First-principles data

InGaZnO₄ in the amorphous phase, Ga atom (bonded to 4 O; 3.79 Å from the defect) at an O vacancy holding two H (charge 0; as two H on metals; the missing O was bonded to 1 In, 1 Ga and 1 Zn; nearest metals Ga at 1.9 Å, Zn at 2.3 Å, In at 2.5 Å, Ga at 2.8 Å and Ga at 3.1 Å) / DFT (r2SCAN) (remark: such values missed their lab check; a learned potential made the glass; includes a lasting rearrangement of the glass) / nuclear quadrupole coupling constant C_Q of ⁷¹Ga 30.8 MHz / quadrupolar asymmetry parameter ηQ 0.28